We ran GGA-PBEsol on cubic ordered Si0.5Ge0.5 (space group I213) and found that its D_calc is 4.344 g/cm^3, its ⟨d_NN⟩ is 2.390 Å, its cell length a is 6.753 Å and its average of the 4 shortest interatomic distances from the Ge site is 2.440 Å.